## HfTaB2 [#123], N atom occupying a B lattice site (next to 4 Hf and 2 Ta), 1 in 16
DFT (r2SCAN) results
length of lattice vector a: 3.303 angstrom
lattice parameter c: 4.680 angstrom
mean dopant–neighbour distance over the 6 closest atoms: 2.293 angstrom
change in average atomic volume: -1.102 %

## Mn2Sb [P4/nmm]
DFT-PBEsol results
remark: not the ground state
length of lattice vector a: 3.865 angstrom
lattice parameter c: 6.222 angstrom
crystallographic density Dx: 8.275 g/cm3
mean nearest-neighbor separation: 2.615 angstrom
minimum distance between any two atoms: 2.597 angstrom
measured: a = 4.088 Å (tetragonal), density = 6.99 g/cm³ (tetragonal)

## rock-salt SnSe [Fm-3m]
DFT-PBE results
length of lattice vector a: 6.047 angstrom
measured: a = 5.99 Å (NaCl type, 298 K)

## rhombohedral SbI3 [#148], As atom occupying a Sb lattice site, 1 in 8
r²SCAN+D3(BJ) results
length of lattice vector a: 7.409 angstrom
lattice parameter c: 20.78 angstrom
mean dopant–neighbour distance over the 6 closest atoms: 2.883 angstrom
change in average atomic volume: -1.193 %